Calculated properties

Calculations on F-43m AlP(100) on P63mc ZnO(11-20) with r2SCAN+rVV10 with HSE06 band edges yield a valence offset (film less substrate) of 1.49 eV and a conduction offset (film less substrate) of 1.23 eV.

Calculations on tetragonal ZrO2(001)/tetragonal Ba2OTe(001) with r2SCAN+rVV10 with HSE06 band edges yield a valence offset (film less substrate) of -3.16 eV and a conduction offset (film less substrate) of 0.12 eV.

Calculations on cubic GaN(110)/orthorhombic GeSe(100) with r2SCAN+rVV10 with HSE06 band edges yield a valence offset (film less substrate) of -1.62 eV and a conduction offset (film less substrate) of 0.05 eV.

Calculations on hexagonal MoTe2(0001)/orthorhombic TaVO5(010) with r2SCAN+rVV10 with HSE06 band edges yield a valence offset (film less substrate) of 3.26 eV and a conduction offset (film less substrate) of 0.97 eV.

Calculations on orthorhombic Sr2Ge(100)/hexagonal AlN(10-10) with r2SCAN+rVV10 with HSE06 band edges yield a valence offset (film less substrate) of 3.34 eV and a conduction offset (film less substrate) of -1.52 eV.

Calculations on I-42d ZnSnSb2(110) on Pmc21 ScAlN2(100) [wurtzite (11-20)] with r2SCAN+rVV10 with HSE06 band edges yield a valence offset (film less substrate) of 2.02 eV and a conduction offset (film less substrate) of -1.83 eV.

Calculations on monoclinic Ba2ZnO3(001)/rock-salt NiO(100) with r2SCAN+rVV10 with HSE06 band edges yield a valence offset (film less substrate) of -0.26 eV and a conduction offset (film less substrate) of -0.41 eV.

Calculations on P-1 Ca2V2O7(001) on Pm-3m KMgF3(110) with r2SCAN+rVV10 with HSE06 band edges yield a valence offset (film less substrate) of 1.87 eV and a conduction offset (film less substrate) of -3.42 eV.

With r2SCAN+rVV10 with HSE06 band edges, we obtain for tetragonal Ba2OTe(001)/defect chalcopyrite ZnAl2Se4(100) a valence offset (film less substrate) of 2.82 eV and a conduction offset (film less substrate) of 2.00 eV.

Calculations on cubic Ca3BiN(110)/orthorhombic Ca2SnO4(101) with r2SCAN+rVV10 with HSE06 band edges yield a valence offset (film less substrate) of 4.27 eV and a conduction offset (film less substrate) of 0.51 eV.

With HSE06, we obtain for tetragonal InGaSb2(100) [zincblende (110)]/cubic CdSe(110) (remark: not checked against measurements) a valence offset (film less substrate) of 1.55 eV and a conduction offset (film less substrate) of 0.28 eV.

Calculations on hexagonal ZnO(0001)A/hexagonal MoSe2(0001) with r2SCAN+rVV10 with HSE06 band edges yield a valence offset (film less substrate) of -0.37 eV and a conduction offset (film less substrate) of 0.75 eV.

Calculations on cubic CrN(100)/tetragonal Ba3In2O6(001) with r2SCAN+rVV10 with HSE06 band edges yield a valence offset (film less substrate) of 1.20 eV and a conduction offset (film less substrate) of 0.70 eV.

Calculations on cuprite Cu2O(111)/hexagonal InGaO3(0001) with r2SCAN+rVV10 with HSE06 band edges yield a valence offset (film less substrate) of 2.79 eV and a conduction offset (film less substrate) of 1.45 eV.

Calculations on tetragonal BaS3(101)/cubic AlP(111)A with r2SCAN+rVV10 with HSE06 band edges yield a valence offset (film less substrate) of 0.65 eV and a conduction offset (film less substrate) of 0.84 eV.

Calculations on ferroelectric orthorhombic HfO2(110)/vacancy-ordered double perovskite Cs2ZrCl6(110) with r2SCAN+rVV10 with HSE06 band edges yield a valence offset (film less substrate) of 0.77 eV and a conduction offset (film less substrate) of 1.89 eV.